Calculated properties

We ran DFT (r2SCAN) on an NbOI2-type monolayer of TiOBr2 (in a form with no polar shift, on its own relaxed lattice) (remark: not checked against measurements) and found that its ΔE relative to the polar phase is 113.66 meV per 8-atom cell.
When the NbOI2-type TiOCl2 monolayer (antipolar configuration, cell rows with alternating polarization, in-plane lattice fixed to the polar form) is calculated with DFT (r2SCAN) (remark: not checked against measurements), the ΔE relative to the polar phase is -1.5 meV per 8-atom cell.